compound & symmetry & case & method & remark & result \\
\hline
ordered Hf$_{0.5}$Zr$_{0.5}$O$_2$ & Pc & hafnium vacancy adjacent to a substitutional tantalum impurity at the hafnium site, an ordered alloy, in its lowest form at each charge & hybrid DFT (HSE06) & not checked against measurements & ΔE$_{form}$ at ε$_{vol}$ = -1.5% (hydrostatic), q = -3, E$_F$ at VBM 85 meV; ΔE$_{form}$ at ε$_{vol}$ = +1.5% (hydrostatic), q = -3, E$_F$ at VBM -93 meV; ΔE$_{form}$ (-2% biaxial strain, (001) plane, q = -3, E$_F$ at VBM) -19 meV; ΔE$_{form}$ (+2% biaxial strain, (001) plane, q = -3, E$_F$ at VBM) -151 meV; formation energy change ΔE$_{form}$ at the VBM for defect charge -3 (uniaxial stress ∥ [100], -1% strain) -48 meV; formation energy change ΔE$_{form}$ at the VBM for defect charge -3 (uniaxial stress ∥ [100], +1% strain) 29 meV \\
the aqueous cleavage of the Ti-O bond of Ti(OH)3-OTi(OH)3 (a cluster model of TiO2) by water & - & 4 further explicit waters, in pure water, hydrolysis & r2SCAN-D4/SMD//B3LYP-D4 & this method missed its lab check; the metal has fewer neighbors than in many solids, so may react far more easily than its film; the metal may hold too few waters; ωB97M-V's barriers on metals are below measured ones; forms with a further bridge, which can be much lower, were left out & activation free energy at 25 °C (largest rise from the reactants or any earlier minimum) 47.5 kJ mol⁻¹; base-10 logarithm of the per-bond Eyring rate (s⁻¹) in neat water at 25 °C 4.5 \\
dissociation of adsorbed C$_2$H$_5$ into adsorbed C$_2$H$_4$ and H on Si/Ti-terminated C54 TiSi$_2$(131) (a < b < c setting) & - & - & r2SCAN+rVV10//rev-vdW-DF2 & the same calculation in rev-vdW-DF2 missed its lab check & E$_a$ from the adsorbed reactant 0.76 eV \\
(NH$_2$ + H)/AlN(10-10) at full coverage (one NH$_2$ atop each surface Al, one H atop each surface N) & - & band of the torsion of NH2 bonded to Al (mixed with the wag of NH2 bonded to Al; one mode per cell) at the reacting site after the step N-H* + N-Hf(NH2)3* → (N)2Hf(NH2)2* + NH3 (earlier: HfCl4 binds at N-H and loses Cl as HCl, then NH3 replaces the grafted group's Cl with NH2, releasing HCl (three times)), 0.9 nm² cell & r2SCAN+rVV10 & the product may have lower forms; less sure, as it couples to atoms that were held & weight of the assigned motion in the band 29 % \\
splitting of surface-bound MoO$_2$I$_2$ into surface-bound MoO$_2$I and one iodine adatom on the molybdenum/silicon-terminated (110) face of tetragonal MoSi$_2$ & - & - & harmonic transition-state theory on rev-vdW-DF2 & this method missed its lab check on barriers; it probably has a faster way to split & decadic logarithm of the forward rate coefficient in s⁻¹ at 200 °C 10.1; decadic logarithm of the forward rate coefficient in s⁻¹ at 300 °C 10.5; decadic logarithm of the forward rate coefficient in s⁻¹ at 400 °C 10.8; log10 of the reverse rate constant in s⁻¹ at 300 °C, per site at unit coverages 11.3; log10 of the reactive sticking coefficient at 300 °C 0.0 \\
hexagonal GeO$_2$ & - & substitutional fluorine impurity at the oxygen site, net spin 1 μB at charge 0 and 0 μB at charge -1, in a metastable form at charge 0 & HSE06 + one-dimensional multiphonon theory & one charge is never the lowest (negative U); it has rearranged away from the named sites; one vibration describes it poorly; such values missed their lab check badly, and real capture can be far faster & direct non-radiative multiphonon capture cross-section for electrons at room temperature, defect initially in charge state 0 3e-14 cm²; direct non-radiative multiphonon capture cross-section for electrons at 150 K, defect initially in charge state 0 9.4e-15 cm²; direct multiphonon electron capture coefficient at room temperature for the defect in charge state 0 5.5e-07 cm³/s; activation energy of the electron capture cross-section near 300 K, charge state 0 0.04 eV \\
4H-SiC & P6$_3$mc & substitutional gallium impurity at the silicon site adjacent to a carbon-on-silicon antisite, 4H polytype, charge -1, on the Si site with 4 C at 1.89 to 1.90 Å and the Si site with 4 C at 1.88 to 1.89 Å, atom: C with 3 Si at 1.83 to 1.84 Å and 1 Ga at 1.98 Å, 2.0 Å from the defect & PBEsol ΔSCF on r2SCAN geometries & such values missed their lab check & C 1s binding energy shift with respect to the corresponding site in the pristine bulk -0.99 eV; C 1s BE shift referenced to the mean over C sites in the pristine host -0.96 eV \\
uncovered (110) surface of TiO$_2$ with the rutile structure & - & ordered monolayer of the phosphonic acid C7H9O3P (R-PO(OH)2 → RPO3H* + H*, R = benzyl, H* on a surface anion), 2.61 molecules per nm², 1 per cell & r2SCAN+rVV10 on rev-vdW-DF2 geometries & not checked against measurements; sensitive to the slab's thickness & per-molecule reaction energy ΔE$_r$ (from the uncoated surface and gaseous reactant, ΔE$_r$ < 0 favorable) -3.16 eV \\
polar o-HfO$_2$ with 6.25% of the cations replaced by Y and 1.56% of the O sites left vacant as compensation & - & (001) film at -1% biaxial strain, one quasi-random Hf30Y2O63 cell, uniform polarization reversal with oxygen crossing the cation planes, through Pbcm & DFT (PBEsol) & not checked against measurements & switching barrier E$_b$ 162.5 meV per formula unit; end-point energy difference of the switching path (final minus initial) at fixed dopant arrangement 2.7 meV per formula unit; spontaneous polarisation along c, taken as half the switched charge 66.9 μC/cm2 \\
Rh(Me-amd)(CO)2 adsorbed on Rh(111) precovered with 10.2 Si per nm² & - & 1.57 nm² cell, Me-amd: N,N'-dimethylacetamidinate & rev-vdW-DF2 & the surface itself rearranges & d(Rh_ads–Si_surf), shortest 2.41 Å; d(N_ads–Si_surf), shortest 1.78 Å; longest C–N bond in the adsorbed species 1.48 Å; d_C–C of the adsorbed species 1.51 Å; internal Rh-N bond length of the adsorbate 2.29 Å; longest Rh–C bond in the adsorbed species 1.96 Å \\
F-covered Si$_{0.5}$Ge$_{0.5}$(100) surface (2×1, 1 F on each dimer atom) & - & etch step (*Si)GeF3 + *Ge-F → *Si + *Ge + GeF4(g) (GeF4 leaving, with a neighbour's F; once the site has reacted with 2 F2), at the Ge that starts bonded to F at 1.70, F at 1.76, F at 1.76, F at 2.27 and Si at 2.37 Å, whose 2.37 Å bond breaks, 1.22 nm² cell & r2SCAN+rVV10 & may include the relief of strain in an etched pit; one random arrangement of the alloy & Δμ per cell along the outward normal (final minus initial surface, any gaseous product removed) 0.29 e Å \\
(101)-oriented SiO$_2$ in the alpha-cristobalite phase with 4.9 surface F atoms per nm² & - & etch step (*O)3SiF + H(g) → (*O)2SiHF + *O• (H• breaking the Si-O back bond, from the Si side), 1.63 nm² cell & HSE06-D3(BJ)//r2SCAN+rVV10 & this method missed its lab check on barriers; a lower path may exist; semilocal DFT tends to lower or remove radicals' barriers; the saddle may be that of another motion & energy barrier from the adsorbed reactants to the transition state 1.93 eV; overall activation energy (maximum energy increase from any state to any subsequent state) 1.93 eV \\
o-HfO$_2$ & Pca2$_1$ & oxygen vacancy adjacent to a substitutional zirconium impurity at the hafnium site, charge +1, spin 1/2, on the O site with 3 Hf at a mean 2.10 Å, about C1 symmetry, nucleus: Hf with 7 O at 2.04 to 2.26 Å, 6.43 Å from the atom with the most spin & DD-PBE0 on HSE06 geometries & the electron may be partly the host's own & site spin magnetisation (Voronoi-cell integration) 0.005 electrons \\
amorphous InGaZnO4 with 6.9 OH per nm² & - & band of the Si-O stretch of O bonded to Ga and Si (mixed with the Ga-O stretch of O bonded to Ga and Si; one mode per cell) at the reacting site after the step O-H* + SiMe3(NMe2) → O-SiMe3* + HNMe2, 1.2 nm² cell & r2SCAN+rVV10 & one small patch, and a learned potential made the glass; the product may have lower forms & mean internuclear distance r of the bonds taking part in the stretch 1.633 Å; Cartesian harmonic force constant k coupling the two atoms along their bond 25.5 eV/Å²; weight of the assigned motion in the band 71 % \\
breaking of the silicon–silicon bond in Si(SiH$_3$)$_3$-SiH$_3$ (a molecular model of silicon) by the F⁻ anion with the NH$_4$⁺ cation in water & - & 3 further explicit waters, etchant at 1 mol/L, its parts already together, direct path with no adduct & ωB97M-V/SMD//B3LYP-D4 & this method missed its lab check & activation free energy at 25 °C (largest rise from the reactants or any earlier minimum) 131.2 kJ mol⁻¹; log10 of the per-bond transition state theory rate in s⁻¹ at 25 °C with 1 M preformed etchant complex -10.2 \\
hexagonal WC & P-6m2 & osmium diffusion via vacancies, on C's site, paired with a vacancy of C & PBEsol on r2SCAN geometries & not checked against measurements; an upper bound; activation energies built on it missed their lab check & migration energy in the (001) plane 3.78 eV; upper bound on the migration barrier for three-dimensional diffusion 5.11 eV; highest saddle-point energy for solute jumps, relative to the most stable solute–vacancy pair 3.44 eV \\